Relaxed structures from a DFT study of B substituting for Si at the coincidence interface of tetragonal MoSi2(110) with Ru(0001)

They can include metastable forms and reference structures, such as a clean host or a free molecule. Learned potentials proposed many of the starting structures, and made any amorphous part.

A periodic cell (BMo42Ru76Si83), relaxed in r2SCAN with the first 40 atoms held:
202
Lattice="11.2827 3.9183 0 2.2264 11.755 0 -0.1415 0.4858 22.0889" pbc="T T T"
Ru 4.517 6.763 18.339
Ru 7.718 11.385 18.328
Ru 2.118 11.882 18.348
Ru 8.414 4.146 18.404
Ru 5.794 4.339 18.433
Ru 3.049 4.601 18.406
Ru 10.044 6.391 18.44
Ru 10.327 11.201 18.42
Ru 9.198 13.716 18.431
Ru 4.152 2.087 18.53
Ru 1.459 2.294 18.458
Ru 1.868 7.049 18.457
Ru 11.603 8.72 18.48
Ru 8.821 8.961 18.473
Ru 7.291 6.722 18.571
Ru 6.128 9.218 18.63
Ru 3.401 9.275 18.559
Ru 4.854 11.588 18.589
Ru 11.992 13.379 18.613
Si 0.218 2.161 20.59
Si 4.746 4.825 20.564
Si 9.343 4.796 20.554
Si 2.537 6.048 20.6
Si 4.74 10 20.601
Si 9.266 10.03 20.606
Si 9.257 12.56 20.561
Mo 2.497 3.477 20.746
Mo 4.809 7.426 20.72
Si 2.464 8.647 20.668
Si 7.117 8.63 20.689
Mo 2.495 11.251 20.725
Mo 6.958 11.342 20.727
Mo 11.532 11.267 20.733
Si 4.717 12.712 20.682
Si 4.84 2.19 20.785
Mo 7.038 3.479 20.784
Si 7.064 5.976 20.786
Mo 9.29 7.379 20.767
Si 11.446 14.008 20.783
Si 11.501 8.676 20.881
Si 3.793 6.256 0.843
Si 6.017 10.166 0.846
Si 8.258 11.467 0.848
Si 1.521 2.327 0.875
Si 6.063 2.339 0.903
Si 3.778 3.632 0.865
Si 8.305 3.629 0.873
Mo 1.532 4.944 0.888
Mo 6.032 4.945 0.892
Mo 10.562 4.931 0.894
Si 8.307 6.246 0.888
Si 1.504 7.543 0.868
Si 10.519 7.537 0.923
Si 6.032 7.553 0.87
Mo 3.773 8.849 0.872
Mo 8.275 8.869 0.878
Si 10.542 10.167 0.865
Si 3.749 11.457 0.853
Mo 6.002 12.781 0.879
Mo 10.531 12.756 0.884
Si 12.806 14.078 0.879
Si 0.385 1.659 3.139
Mo 2.65 2.978 3.147
Mo 7.17 2.976 3.149
Si 4.915 4.29 3.147
Si 9.439 4.287 3.142
Si 2.638 5.584 3.15
Si 7.147 5.583 3.139
Mo 4.899 6.895 3.146
Si 2.651 8.206 3.129
Si 7.162 8.212 3.135
Si 11.688 8.209 3.148
Si 4.881 9.499 3.13
Si 9.394 9.503 3.145
Mo 2.632 10.809 3.144
Mo 7.143 10.815 3.142
Mo 11.663 10.811 3.146
Si 4.892 12.124 3.14
Si 9.408 12.122 3.14
Si 7.123 13.419 3.144
Si 11.644 13.413 3.133
Mo 9.414 6.896 3.153
Si 1.53 2.328 5.416
Si 6.05 2.332 5.414
Si 3.76 3.623 5.418
Si 8.286 3.624 5.408
Mo 1.514 4.934 5.408
Mo 6.028 4.937 5.405
Mo 10.55 4.931 5.408
Si 3.776 6.246 5.399
Si 8.295 6.244 5.412
Si 1.496 7.537 5.402
Si 6.01 7.539 5.415
Si 10.528 7.535 5.42
Mo 3.762 8.847 5.403
Mo 8.276 8.848 5.404
Si 6.028 10.166 5.408
Si 10.544 10.162 5.414
Si 3.746 11.459 5.406
Si 8.254 11.456 5.409
Mo 6.006 12.773 5.405
Mo 10.523 12.77 5.401
Si 12.797 14.081 5.404
Si 11.632 13.407 7.644
Si 0.395 1.663 7.699
Mo 2.64 2.982 7.673
Mo 7.164 2.992 7.666
Si 4.911 4.289 7.676
Si 9.437 4.278 7.701
Si 2.624 5.575 7.711
Si 7.156 5.582 7.682
Mo 4.901 6.898 7.695
Mo 9.413 6.875 7.673
Si 2.636 8.197 7.68
Si 7.135 8.186 7.694
Si 11.66 8.195 7.678
Si 4.894 9.506 7.665
Si 9.368 9.49 7.664
Mo 2.638 10.801 7.667
Mo 7.128 10.812 7.658
Mo 11.662 10.801 7.659
Si 4.889 12.126 7.696
Si 9.388 12.113 7.675
Si 7.115 13.424 7.667
B 6.015 7.559 9.576
Si 10.473 10.248 9.843
Mo 10.515 12.75 9.845
Si 12.719 14.035 9.85
Mo 1.459 4.893 9.909
Mo 10.597 4.893 9.902
Mo 6.016 4.998 9.888
Si 10.428 7.614 9.938
Mo 3.799 8.825 9.874
Mo 8.222 8.821 9.877
Si 3.779 11.351 9.949
Mo 6.001 12.822 9.907
Si 8.336 13.98 9.851
Si 1.534 2.321 10.025
Si 3.82 3.674 9.955
Si 8.256 6.219 10.025
Si 3.783 6.297 10.024
Si 6.048 10.094 10.025
Si 8.289 3.684 10.058
Si 1.539 7.485 10.061
Si 8.199 11.423 10.076
Ru 5.989 7.533 11.645
Ru 5.581 2.871 12.02
Ru 11.432 7.031 11.987
Ru 3.65 12.496 12.028
Ru 2.882 3.061 12.059
Ru 8.735 7.298 12.147
Ru 10.283 9.531 12.072
Ru 4.821 10.03 12.145
Ru 2.131 10.245 12.1
Ru 7.224 5.058 12.202
Ru 4.441 5.29 12.156
Ru 3.254 7.733 12.214
Ru 7.524 9.85 12.187
Ru 11.786 11.912 12.19
Ru 9.148 12.091 12.217
Ru 10.589 14.294 12.187
Ru 9.85 4.861 12.298
Ru 1.769 5.569 12.281
Ru 6.398 12.209 12.277
Ru 4.21 2.108 14.245
Ru 7.291 6.686 14.242
Ru 4.613 6.862 14.231
Ru 11.58 8.698 14.236
Ru 6.091 9.106 14.245
Ru 10.401 11.13 14.238
Ru 2.192 11.801 14.247
Ru 9.149 13.699 14.248
Ru 1.488 2.318 14.252
Ru 8.457 4.151 14.339
Ru 5.783 4.382 14.27
Ru 3.012 4.558 14.258
Ru 10.058 6.472 14.258
Ru 1.834 7.095 14.335
Ru 8.834 8.905 14.265
Ru 3.394 9.334 14.265
Ru 7.663 11.376 14.332
Ru 4.905 11.604 14.265
Ru 11.961 13.468 14.255
Ru 2.903 2.996 16.345
Ru 9.902 4.873 16.291
Ru 4.455 5.245 16.27
Ru 11.788 11.88 16.345
Ru 9.109 12.1 16.281
Ru 3.608 12.482 16.349
Ru 5.606 2.789 16.365
Ru 7.169 5.13 16.385
Ru 1.714 5.485 16.372
Ru 11.471 7.13 16.375
Ru 8.726 7.34 16.351
Ru 5.991 7.553 16.377
Ru 3.283 7.774 16.351
Ru 10.261 9.582 16.376
Ru 7.507 9.773 16.362
Ru 4.798 10.015 16.365
Ru 2.079 10.223 16.377
Ru 6.32 12.283 16.378
Ru 10.645 14.3 16.373

A periodic cell (BMo42Ru76Si83), relaxed in r2SCAN with the first 40 atoms held:
202
Lattice="11.2827 3.9183 0 2.2264 11.755 0 -0.1415 0.4858 22.0889" pbc="T T T"
Ru 4.517 6.763 18.339
Ru 7.718 11.385 18.328
Ru 2.118 11.882 18.348
Ru 8.414 4.146 18.404
Ru 5.794 4.339 18.433
Ru 3.049 4.601 18.406
Ru 10.044 6.391 18.44
Ru 10.327 11.201 18.42
Ru 9.198 13.716 18.431
Ru 4.152 2.087 18.53
Ru 1.459 2.294 18.458
Ru 1.868 7.049 18.457
Ru 11.603 8.72 18.48
Ru 8.821 8.961 18.473
Ru 7.291 6.722 18.571
Ru 6.128 9.218 18.63
Ru 3.401 9.275 18.559
Ru 4.854 11.588 18.589
Ru 11.992 13.379 18.613
Si 0.218 2.161 20.59
Si 4.746 4.825 20.564
Si 9.343 4.796 20.554
Si 2.537 6.048 20.6
Si 4.74 10 20.601
Si 9.266 10.03 20.606
Si 9.257 12.56 20.561
Mo 2.497 3.477 20.746
Mo 4.809 7.426 20.72
Si 2.464 8.647 20.668
Si 7.117 8.63 20.689
Mo 2.495 11.251 20.725
Mo 6.958 11.342 20.727
Mo 11.532 11.267 20.733
Si 4.717 12.712 20.682
Si 4.84 2.19 20.785
Mo 7.038 3.479 20.784
Si 7.064 5.976 20.786
Mo 9.29 7.379 20.767
Si 11.446 14.008 20.783
Si 11.501 8.676 20.881
Si 3.794 6.247 0.84
Si 6.018 10.157 0.846
Si 8.259 11.458 0.848
Si 1.522 2.317 0.874
Si 6.064 2.329 0.903
Si 3.779 3.622 0.866
Si 8.306 3.618 0.873
Mo 1.533 4.934 0.887
Mo 6.033 4.935 0.892
Mo 10.562 4.921 0.894
Si 8.308 6.236 0.887
Si 1.505 7.534 0.869
Si 6.033 7.543 0.869
Si 10.521 7.527 0.922
Mo 3.774 8.839 0.872
Mo 8.276 8.86 0.877
Si 10.544 10.157 0.863
Si 3.749 11.447 0.854
Mo 10.531 12.747 0.883
Mo 6.003 12.771 0.88
Si 12.807 14.069 0.88
Si 0.387 1.64 3.139
Mo 2.652 2.96 3.147
Si 4.917 4.271 3.146
Si 9.441 4.268 3.143
Si 2.64 5.566 3.147
Si 7.149 5.563 3.139
Mo 4.901 6.876 3.144
Si 2.653 8.188 3.13
Si 7.166 8.194 3.133
Si 11.69 8.191 3.146
Si 4.882 9.482 3.131
Si 9.4 9.488 3.138
Mo 2.633 10.791 3.146
Mo 7.145 10.798 3.141
Mo 11.666 10.793 3.146
Si 4.894 12.106 3.142
Si 9.411 12.104 3.139
Si 7.125 13.4 3.145
Si 11.646 13.395 3.135
Mo 7.173 2.956 3.15
Mo 9.417 6.877 3.151
Si 1.534 2.299 5.416
Si 6.052 2.303 5.416
Si 3.764 3.594 5.419
Si 8.289 3.593 5.413
Mo 1.514 4.911 5.405
Mo 6.035 4.904 5.406
Mo 10.553 4.903 5.407
Si 3.777 6.217 5.398
Si 8.3 6.215 5.409
Si 1.497 7.511 5.4
Si 6.009 7.51 5.399
Si 10.532 7.509 5.414
Mo 3.76 8.822 5.405
Mo 8.283 8.824 5.394
Si 6.028 10.141 5.408
Si 10.548 10.136 5.419
Si 3.747 11.43 5.411
Si 8.259 11.43 5.405
Mo 6.01 12.747 5.406
Mo 10.529 12.741 5.404
Si 12.799 14.052 5.41
Si 7.181 8.177 7.613
Si 0.399 1.626 7.703
Mo 2.645 2.945 7.674
Mo 7.175 2.94 7.679
Si 4.916 4.25 7.678
Si 9.443 4.241 7.699
Si 2.623 5.537 7.699
Si 7.16 5.545 7.681
Mo 4.881 6.85 7.654
Mo 9.427 6.84 7.664
Si 11.665 8.147 7.664
Si 2.634 8.158 7.694
Si 4.894 9.466 7.674
Si 9.411 9.481 7.695
Mo 11.64 10.749 7.696
Mo 2.636 10.763 7.675
Mo 7.135 10.783 7.65
Si 4.892 12.092 7.699
Si 9.389 12.073 7.673
Si 7.123 13.387 7.678
Si 11.631 13.357 7.66
B 10.483 10.128 9.636
Si 6.073 7.504 9.739
Mo 8.257 8.811 9.83
Mo 1.447 4.865 9.883
Mo 6.038 4.929 9.888
Mo 10.602 4.852 9.905
Si 10.444 7.641 9.915
Mo 3.783 8.8 9.894
Mo 10.523 12.602 9.871
Mo 6.01 12.788 9.912
Si 8.363 13.905 9.88
Si 12.708 13.975 9.865
Si 1.543 2.298 10.025
Si 3.825 3.638 9.954
Si 8.298 3.633 10.041
Si 3.727 6.236 10.02
Si 8.309 6.175 10.036
Si 6.068 10.112 10.022
Si 3.779 11.326 9.963
Si 1.483 7.399 10.078
Si 8.277 11.344 10.063
Ru 10.337 9.637 11.687
Ru 5.588 2.869 12.021
Ru 11.444 7.072 11.977
Ru 3.645 12.516 12.031
Ru 2.882 3.069 12.069
Ru 8.757 7.333 12.138
Ru 5.961 7.556 12.138
Ru 2.134 10.258 12.094
Ru 7.245 5.072 12.202
Ru 4.418 5.293 12.166
Ru 3.238 7.73 12.224
Ru 7.558 9.877 12.154
Ru 4.834 10.055 12.154
Ru 11.804 11.94 12.214
Ru 9.131 12.124 12.212
Ru 10.604 14.303 12.177
Ru 9.849 4.889 12.296
Ru 1.753 5.579 12.269
Ru 6.398 12.22 12.286
Ru 4.208 2.119 14.249
Ru 1.484 2.331 14.244
Ru 7.311 6.687 14.24
Ru 4.579 6.858 14.245
Ru 11.555 8.727 14.212
Ru 6.102 9.14 14.239
Ru 10.392 11.139 14.229
Ru 2.191 11.815 14.246
Ru 8.46 4.16 14.339
Ru 5.786 4.383 14.277
Ru 3.005 4.57 14.262
Ru 10.061 6.5 14.252
Ru 1.825 7.1 14.342
Ru 8.864 8.932 14.257
Ru 3.388 9.349 14.27
Ru 7.666 11.387 14.333
Ru 4.902 11.615 14.271
Ru 11.968 13.489 14.265
Ru 9.155 13.723 14.253
Ru 2.899 3.002 16.343
Ru 9.905 4.885 16.287
Ru 4.455 5.247 16.276
Ru 8.731 7.352 16.35
Ru 11.785 11.885 16.346
Ru 9.108 12.109 16.278
Ru 5.604 2.793 16.368
Ru 7.175 5.134 16.385
Ru 1.706 5.486 16.372
Ru 11.468 7.143 16.371
Ru 5.992 7.562 16.38
Ru 3.277 7.78 16.352
Ru 10.263 9.592 16.37
Ru 7.518 9.781 16.356
Ru 4.798 10.021 16.368
Ru 2.081 10.233 16.381
Ru 6.321 12.287 16.377
Ru 3.607 12.491 16.35
Ru 10.647 14.31 16.377

A periodic cell (BMo42Ru76Si83), relaxed in r2SCAN with the first 40 atoms held:
202
Lattice="11.2827 3.9183 0 2.2264 11.755 0 -0.1415 0.4858 22.0889" pbc="T T T"
Ru 4.517 6.763 18.339
Ru 7.718 11.385 18.328
Ru 2.118 11.882 18.348
Ru 8.414 4.146 18.404
Ru 5.794 4.339 18.433
Ru 3.049 4.601 18.406
Ru 10.044 6.391 18.44
Ru 10.327 11.201 18.42
Ru 9.198 13.716 18.431
Ru 4.152 2.087 18.53
Ru 1.459 2.294 18.458
Ru 1.868 7.049 18.457
Ru 11.603 8.72 18.48
Ru 8.821 8.961 18.473
Ru 7.291 6.722 18.571
Ru 6.128 9.218 18.63
Ru 3.401 9.275 18.559
Ru 4.854 11.588 18.589
Ru 11.992 13.379 18.613
Si 0.218 2.161 20.59
Si 4.746 4.825 20.564
Si 9.343 4.796 20.554
Si 2.537 6.048 20.6
Si 4.74 10 20.601
Si 9.266 10.03 20.606
Si 9.257 12.56 20.561
Mo 2.497 3.477 20.746
Mo 4.809 7.426 20.72
Si 2.464 8.647 20.668
Si 7.117 8.63 20.689
Mo 2.495 11.251 20.725
Mo 6.958 11.342 20.727
Mo 11.532 11.267 20.733
Si 4.717 12.712 20.682
Si 4.84 2.19 20.785
Mo 7.038 3.479 20.784
Si 7.064 5.976 20.786
Mo 9.29 7.379 20.767
Si 11.446 14.008 20.783
Si 11.501 8.676 20.881
Si 3.787 6.269 0.841
Si 6.011 10.18 0.846
Si 8.253 11.482 0.847
Si 1.516 2.34 0.876
Si 6.058 2.353 0.903
Si 3.773 3.645 0.865
Si 8.3 3.642 0.873
Mo 10.557 4.945 0.894
Mo 1.527 4.957 0.886
Mo 6.027 4.958 0.891
Si 8.302 6.259 0.887
Si 1.499 7.556 0.867
Si 6.027 7.567 0.867
Si 10.514 7.55 0.922
Mo 3.768 8.862 0.871
Mo 8.271 8.883 0.875
Si 10.538 10.181 0.863
Si 3.743 11.471 0.854
Mo 5.997 12.794 0.879
Mo 10.526 12.769 0.883
Si 12.8 14.093 0.88
Si 0.374 1.685 3.14
Mo 2.64 3.004 3.146
Mo 7.16 3.001 3.149
Si 4.904 4.315 3.146
Si 9.428 4.312 3.144
Si 2.627 5.61 3.147
Si 7.137 5.608 3.137
Mo 4.889 6.92 3.142
Si 2.641 8.232 3.128
Si 7.153 8.238 3.13
Si 11.679 8.235 3.147
Si 4.87 9.527 3.129
Si 9.387 9.531 3.135
Mo 2.621 10.835 3.144
Mo 7.134 10.841 3.139
Mo 11.654 10.837 3.144
Si 9.398 12.149 3.139
Si 4.883 12.151 3.146
Si 7.114 13.446 3.144
Si 11.634 13.44 3.133
Mo 9.404 6.922 3.15
Si 1.517 2.364 5.418
Si 6.032 2.369 5.424
Si 3.747 3.656 5.419
Si 8.268 3.659 5.411
Mo 1.496 4.972 5.405
Mo 6.018 4.97 5.401
Mo 10.533 4.968 5.409
Si 3.757 6.282 5.397
Si 8.283 6.279 5.409
Si 1.48 7.576 5.402
Si 5.991 7.576 5.398
Si 10.518 7.572 5.415
Mo 3.744 8.889 5.399
Mo 8.267 8.887 5.393
Si 6.011 10.207 5.405
Si 10.531 10.201 5.408
Si 3.729 11.496 5.41
Si 8.239 11.499 5.403
Mo 5.992 12.812 5.403
Mo 10.508 12.81 5.401
Si 12.779 14.119 5.407
Si 7.158 8.26 7.622
Mo 7.116 10.862 7.642
Si 0.379 1.708 7.699
Mo 2.625 3.03 7.674
Mo 7.123 3.03 7.695
Si 4.883 4.342 7.67
Si 9.409 4.327 7.71
Si 2.601 5.622 7.707
Si 7.133 5.632 7.671
Mo 4.858 6.938 7.651
Mo 9.402 6.927 7.667
Si 2.611 8.248 7.677
Si 11.645 8.241 7.681
Si 4.87 9.554 7.67
Si 9.369 9.552 7.664
Mo 2.609 10.85 7.671
Mo 11.636 10.857 7.666
Si 4.88 12.178 7.684
Si 9.362 12.166 7.663
Si 7.132 13.487 7.717
Si 11.601 13.457 7.658
Si 6.021 7.634 9.742
B 8.28 14.023 9.675
Si 3.834 3.699 9.945
Mo 1.443 4.944 9.908
Mo 10.576 4.948 9.904
Mo 6.001 5.036 9.868
Mo 3.746 8.895 9.879
Mo 8.243 8.912 9.868
Si 10.449 10.351 9.865
Si 3.78 11.416 9.932
Mo 6.006 12.878 9.879
Mo 10.408 12.854 9.861
Si 12.66 14.117 9.869
Si 1.527 2.348 10.023
Si 3.715 6.315 10.035
Si 8.264 6.252 10.003
Si 1.497 7.553 10.034
Si 10.419 7.658 9.953
Si 6.042 10.232 10.039
Si 8.197 3.698 10.066
Si 8.178 11.588 10.054
Ru 5.615 2.792 11.67
Ru 11.46 7.034 11.991
Ru 10.282 9.507 12.035
Ru 2.912 3.02 12.056
Ru 8.747 7.266 12.145
Ru 5.978 7.488 12.137
Ru 2.122 10.226 12.107
Ru 3.634 12.481 12.055
Ru 7.226 5.009 12.18
Ru 4.439 5.24 12.153
Ru 3.24 7.709 12.212
Ru 7.519 9.845 12.182
Ru 4.823 10.016 12.171
Ru 11.773 11.891 12.175
Ru 9.149 12.073 12.225
Ru 6.406 12.196 12.248
Ru 10.618 14.287 12.203
Ru 9.857 4.843 12.3
Ru 1.775 5.544 12.29
Ru 4.233 2.093 14.234
Ru 1.499 2.309 14.244
Ru 7.312 6.645 14.24
Ru 4.577 6.831 14.24
Ru 11.583 8.686 14.241
Ru 6.1 9.101 14.243
Ru 10.403 11.103 14.241
Ru 2.196 11.79 14.249
Ru 9.153 13.69 14.242
Ru 8.461 4.132 14.341
Ru 5.785 4.331 14.26
Ru 3.022 4.532 14.263
Ru 10.062 6.463 14.259
Ru 1.831 7.079 14.34
Ru 8.843 8.895 14.259
Ru 3.389 9.321 14.281
Ru 7.664 11.367 14.328
Ru 4.909 11.591 14.266
Ru 11.971 13.441 14.262
Ru 2.91 2.985 16.343
Ru 9.905 4.865 16.288
Ru 4.46 5.226 16.274
Ru 11.787 11.867 16.35
Ru 9.109 12.091 16.277
Ru 3.612 12.476 16.349
Ru 5.608 2.776 16.363
Ru 7.17 5.111 16.378
Ru 1.718 5.473 16.373
Ru 11.476 7.121 16.374
Ru 8.727 7.33 16.352
Ru 5.991 7.541 16.38
Ru 3.279 7.764 16.355
Ru 10.261 9.57 16.378
Ru 7.512 9.768 16.358
Ru 4.801 10.006 16.369
Ru 2.08 10.218 16.38
Ru 6.323 12.278 16.373
Ru 10.647 14.292 16.373

A periodic cell (BMo42Ru76Si83), relaxed in r2SCAN with the first 40 atoms held:
202
Lattice="11.2827 3.9183 0 2.2264 11.755 0 -0.1415 0.4858 22.0889" pbc="T T T"
Ru 4.517 6.763 18.339
Ru 7.718 11.385 18.328
Ru 2.118 11.882 18.348
Ru 8.414 4.146 18.404
Ru 5.794 4.339 18.433
Ru 3.049 4.601 18.406
Ru 10.044 6.391 18.44
Ru 10.327 11.201 18.42
Ru 9.198 13.716 18.431
Ru 4.152 2.087 18.53
Ru 1.459 2.294 18.458
Ru 1.868 7.049 18.457
Ru 11.603 8.72 18.48
Ru 8.821 8.961 18.473
Ru 7.291 6.722 18.571
Ru 6.128 9.218 18.63
Ru 3.401 9.275 18.559
Ru 4.854 11.588 18.589
Ru 11.992 13.379 18.613
Si 0.218 2.161 20.59
Si 4.746 4.825 20.564
Si 9.343 4.796 20.554
Si 2.537 6.048 20.6
Si 4.74 10 20.601
Si 9.266 10.03 20.606
Si 9.257 12.56 20.561
Mo 2.497 3.477 20.746
Mo 4.809 7.426 20.72
Si 2.464 8.647 20.668
Si 7.117 8.63 20.689
Mo 2.495 11.251 20.725
Mo 6.958 11.342 20.727
Mo 11.532 11.267 20.733
Si 4.717 12.712 20.682
Si 4.84 2.19 20.785
Mo 7.038 3.479 20.784
Si 7.064 5.976 20.786
Mo 9.29 7.379 20.767
Si 11.446 14.008 20.783
Si 11.501 8.676 20.881
Si 3.807 6.26 0.841
Si 6.033 10.171 0.848
Si 8.274 11.472 0.847
Si 1.537 2.331 0.876
Si 6.078 2.342 0.905
Si 3.794 3.636 0.864
Si 8.32 3.632 0.871
Mo 1.547 4.948 0.885
Mo 6.047 4.949 0.892
Mo 10.578 4.936 0.893
Si 8.322 6.249 0.888
Si 1.52 7.548 0.866
Si 10.535 7.54 0.922
Si 6.047 7.558 0.867
Mo 3.79 8.854 0.87
Mo 8.291 8.874 0.876
Si 10.558 10.171 0.865
Si 3.763 11.461 0.853
Mo 6.017 12.785 0.879
Mo 10.546 12.761 0.885
Si 12.82 14.082 0.88
Si 0.414 1.666 3.137
Mo 2.679 2.985 3.146
Mo 7.2 2.983 3.148
Si 4.943 4.296 3.148
Si 9.467 4.293 3.142
Si 2.667 5.591 3.145
Si 7.176 5.589 3.137
Mo 4.928 6.902 3.142
Si 2.68 8.214 3.128
Si 7.193 8.22 3.132
Si 11.718 8.216 3.147
Si 4.91 9.508 3.128
Si 9.427 9.514 3.136
Mo 2.66 10.817 3.143
Mo 7.175 10.823 3.142
Mo 11.694 10.818 3.144
Si 4.923 12.132 3.142
Si 9.44 12.132 3.149
Si 7.153 13.426 3.144
Si 11.673 13.421 3.136
Mo 9.443 6.904 3.151
Si 1.573 2.337 5.417
Si 6.094 2.341 5.42
Si 3.802 3.63 5.419
Si 8.329 3.629 5.409
Mo 1.554 4.943 5.403
Mo 6.072 4.944 5.402
Mo 10.594 4.94 5.404
Si 3.814 6.252 5.398
Si 8.338 6.25 5.408
Si 6.048 7.548 5.397
Si 10.573 7.545 5.414
Si 1.537 7.552 5.4
Mo 3.804 8.863 5.398
Mo 8.324 8.861 5.396
Si 6.071 10.18 5.407
Si 10.591 10.178 5.413
Si 3.789 11.469 5.399
Si 8.302 11.473 5.413
Mo 6.048 12.783 5.406
Mo 10.569 12.782 5.406
Si 12.836 14.089 5.415
Si 7.23 8.223 7.621
Si 0.444 1.672 7.691
Mo 2.689 2.987 7.675
Mo 7.222 3.004 7.664
Si 4.96 4.293 7.681
Si 9.485 4.29 7.69
Si 2.673 5.581 7.705
Si 7.205 5.591 7.683
Mo 4.934 6.894 7.654
Mo 9.47 6.888 7.668
Si 2.687 8.201 7.669
Si 11.717 8.208 7.675
Si 4.946 9.512 7.663
Si 9.447 9.524 7.662
Mo 2.679 10.805 7.683
Mo 7.189 10.831 7.658
Mo 11.722 10.819 7.657
Si 4.94 12.134 7.703
Si 9.469 12.144 7.693
Si 7.176 13.436 7.673
Si 11.733 13.449 7.72
Si 6.121 7.573 9.748
B 12.896 14.099 9.664
Mo 1.521 4.899 9.912
Mo 10.656 4.873 9.886
Mo 6.08 4.98 9.895
Si 10.488 7.627 9.921
Mo 3.832 8.846 9.859
Mo 8.326 8.882 9.854
Si 10.576 10.294 9.873
Mo 6.068 12.834 9.905
Mo 10.653 12.813 9.876
Si 8.428 13.99 9.868
Si 1.569 2.324 10.021
Si 3.868 3.671 9.974
Si 8.353 6.202 10.025
Si 3.791 6.292 10.003
Si 6.096 10.18 10.045
Si 3.779 11.339 9.956
Si 8.292 11.449 10.039
Si 8.411 3.665 10.065
Si 1.592 7.568 10.069
Ru 2.002 10.225 11.74
Ru 5.542 2.865 11.997
Ru 11.414 7.019 11.988
Ru 3.598 12.479 12.042
Ru 2.856 3.025 12.059
Ru 4.378 5.28 12.145
Ru 5.915 7.527 12.136
Ru 10.24 9.531 12.075
Ru 7.216 5.044 12.207
Ru 8.71 7.286 12.157
Ru 3.19 7.743 12.199
Ru 7.487 9.849 12.183
Ru 4.768 10.028 12.152
Ru 11.748 11.869 12.199
Ru 9.114 12.099 12.216
Ru 10.544 14.299 12.205
Ru 9.821 4.851 12.274
Ru 1.725 5.559 12.287
Ru 6.354 12.191 12.28
Ru 4.189 2.096 14.249
Ru 1.467 2.305 14.244
Ru 7.276 6.666 14.243
Ru 4.541 6.842 14.239
Ru 11.554 8.686 14.24
Ru 6.065 9.116 14.242
Ru 10.362 11.12 14.247
Ru 2.156 11.764 14.219
Ru 8.443 4.142 14.341
Ru 5.757 4.368 14.268
Ru 2.985 4.547 14.261
Ru 10.035 6.465 14.253
Ru 1.806 7.087 14.343
Ru 8.814 8.903 14.276
Ru 3.332 9.348 14.257
Ru 7.638 11.371 14.33
Ru 4.87 11.591 14.269
Ru 11.937 13.453 14.251
Ru 9.114 13.7 14.261
Ru 2.886 2.989 16.343
Ru 9.898 4.864 16.283
Ru 4.438 5.235 16.275
Ru 3.259 7.775 16.348
Ru 11.772 11.873 16.346
Ru 9.09 12.098 16.284
Ru 3.589 12.471 16.345
Ru 5.587 2.786 16.37
Ru 7.161 5.121 16.381
Ru 1.701 5.479 16.374
Ru 11.458 7.123 16.373
Ru 8.713 7.332 16.352
Ru 5.973 7.55 16.38
Ru 10.249 9.575 16.378
Ru 7.491 9.772 16.364
Ru 4.775 10.007 16.365
Ru 2.055 10.224 16.372
Ru 6.302 12.276 16.379
Ru 10.632 14.299 16.372
